DFT results

Crystal, Space group, System, Theory, Remark, Result
Co2AlSi2, P-3m1, "Ga substituting for Si, 1 in 18", PBEsol, -, electronic density of states near the Fermi level (within about 0.4 eV) 0.375 states/eV per atom
Al5AsSb4, Imm2, -, MACE-MPA-0 (machine-learned potential), -, bulk elastic modulus 55 GPa
tantalum niobium silver sulfide TaNbAgS4, P3m1, "nanosheet, 1-layer-thick film", HSE03+SOC, doubtful, E_vac − EF 6.00 eV
Sc2Ir3Ga, P-3m1, "(10-10) surface, 3.8 Å film", r2SCAN+SOC, doubtful: it includes the strain energy of another functional's geometry, surface energy γ 2.14 J/m2
1T-S2Ta, P-3m1, "molybdenum-on-tantalum substitution, 1 out of 9", r2SCAN+D3(BJ), doubtful: a reported test of magnetic order or of stability may not show what is said of it, electronic density of states near the Fermi level (within about 0.4 eV) 0.347 states/eV per atom
Ca2LaAu2, P4/mbm, "(100) surface, 11.8 Å film", r2SCAN, -, average distance from each atom to its closest neighbor 2.974 Å; geometric slab thickness excluding atomic radii 10.44 Å; shortest interatomic distance d_min 2.816 Å
Zr2Ni2Sn, P42/mnm, "neutral Ni vacancy, 40-atom cell", HSE06, -, electronic density of states near the Fermi level (within about 0.4 eV) 0.402 states/eV per atom
intermetallic Ti4RhAg(110) surface, P4/mmm, 6.4 Å slab, r2SCAN, -, average distance from each atom to its closest neighbor 2.667 Å; geometric slab thickness excluding atomic radii 4.354 Å; shortest interatomic distance d_min 2.572 Å
CN2TiZr2, P3m1, "tantalum-on-zirconium substitution (next to 3 C and 3 N), 1 out of 8", PBEsol, -, electronic density of states near the Fermi level (within about 0.4 eV) 0.331 states/eV per atom
copper niobium oxide CuNb2O6, P-1, "gold-on-copper substitution, 1 out of 4", TM, not the ground state; doubtful: it includes the strain energy of another functional's geometry, energy of substitution 1.63 eV
strontium tin germanide Sr2SnGe2, P4/mbm, -, r2SCAN+SOC, -, electronic density of states near the Fermi level (within about 0.4 eV) 0.421 states/eV per atom
cesium manganese chromium fluoride CsMnCrF6, P312, "neutral lithium at an interstitial site, calculated in a cell of 27 atoms", rSCAN, -, total magnetic moment per cell 25 μB; maximum local spin moment 4.604 μB
KLiRhF6, P312, "(11-20) surface, 10.5 Å film", r2SCAN+D3(BJ), -, electron affinity χ 7.00 eV
Cs2SnHg2Te4, C2/m, -, r2SCAN+rVV10, -, hole effective mass mh* harmonically averaged over directions 0.768 m0
Hg4Mg8S7Se4Te, P3m1, -, r2SCAN, doubtful: it includes the strain energy of another functional's geometry, enthalpy of formation -1.09 eV/atom
intermetallic PtNiCu2, P4mm, -, PBEsol, -, length of lattice vector a 2.669 Å; lattice constant c 6.788 Å; ρ 13.08 g cm⁻³; average distance from each atom to its closest neighbor 2.495 Å; mean Cu–neighbor distance (12 nearest neighbors) 2.565 Å
CMo3N3Ta3, P4mm, "tungsten-on-molybdenum substitution (next to 2 N), 1 out of 12", HSE06, -, electronic density of states near the Fermi level (within about 0.4 eV) 0.300 states/eV per atom
potassium yttrium chloride K3YCl6, R-3, "fluorine-on-chlorine substitution, 1 out of 18", HSE06, -, calculated largest gap near EF 6.569 eV; calculated highest occupied to lowest unoccupied eigenvalue gap 6.569 eV
Ga3N2P(100) surface, C2, 5.1 Å slab, HSE06, -, electron affinity χ 4.07 eV
CaLa4Zn5, P4/mmm, -, r2SCAN+SOC, -, electronic density of states near the Fermi level (within about 0.2 eV) 0.870 states/eV per atom
Cl2Cu4La5O4P4, I4/mmm, "neutral chlorine on the copper site, calculated in a cell of 38 atoms", vdW-DF3-opt1, "doubtful: the cell, or its vacuum, may be too small for this result", electronic density of states near the Fermi level (within about 0.4 eV) 0.165 states/eV per atom
P4SiSnZn2, I-4, "germanium-on-phosphorus substitution, 1 out of 16", SCAN+rVV10, doubtful: it includes the strain energy of another functional's geometry, energy of substitution 1.52 eV
intermetallic Sc4AgCu, P4/mmm, "gold-on-copper substitution, 1 out of 4", PBEsol, -, electronic density of states near the Fermi level (within about 0.4 eV) 1.291 states/eV per atom; spin polarization near the Fermi level 6.91 %; total magnetic moment per cell 6.877 μB; maximum local spin moment 0.328 μB
magnesium telluride MgTe, R-3m, "nanosheet, 2 ML", r2SCAN+D4, -, electron affinity χ 2.98 eV
Y3TaPd12, P4/mmm, "neutral Pd vacancy (site 3 of 5), 32-atom cell", r2SCAN, "doubtful: the cell, or its vacuum, may be too small for this result", mean outward NN displacement Δr around the defect -0.001 Å; largest displacement of a host atom 0.031 Å
tantalum titanium vanadium carbide Ta3TiV2C6, P3m1, "germanium-on-carbon substitution (site 2 of 6), 1 out of 24", PBEsol, -, energy of substitution 3.95 eV
chromium gallium nitride Cr3GaN, R-3m, "silicon-on-gallium substitution, 1 out of 7", mBEEF, -, electronic density of states near the Fermi level (within about 0.4 eV) 0.850 states/eV per atom
Ag2BeSe2SiTe2, C2, -, HLE17, -, calculated E_gap 1.82 eV
VWTi2C4, C2/m, -, r2SCAN, -, electronic density of states near the Fermi level (within about 0.4 eV) 0.364 states/eV per atom
tin selenide SnSe, -, "antimony-on-tin substitution in a sheet, 1 out of 18", PBEsol, -, length of lattice vector a 4.236 Å; vertical distance between the top and bottom atoms 2.801 Å; average distance from the dopant site to its 5 nearest neighbors 2.899 Å; per-atom area change ΔA/A0 0.177 %
Ga3AlP3Sb, R3m, "neutral P vacancy (next to 4 Ga), 32-atom cell, from the pure elements", PBEsol, doubtful, formation enthalpy 1.83 eV
delta′-O3SiSr, -, "gallium-on-silicon substitution (site 1 of 2), 1 out of 8", HSE06, -, calculated largest gap near EF 4.342 eV; calculated highest occupied to lowest unoccupied eigenvalue gap 1.824 eV; total magnetic moment per cell 1 μB; maximum local spin moment 0.783 μB